crystal, symmetry, functional, bulk modulus [GPa]
Co1 Ge1 Tm1, #62, PBEsol, 129